{"formula": "O interface diffusion at the Ir(111) ∥ β-Si3N4(0001) CSL interface", "case": "matched at 25:3 surface cells, rotated by 30°, Si3N4 strained by 3.2% and 3.2%", "xc": "r²SCAN", "remark": "this method missed its lab check; an idealized interface; metastable, as the host can rebuild around the defect; some host atoms leave their sites in the lowest form", "interstitial O energy relative to the most stable O site there [eV]": 0.28}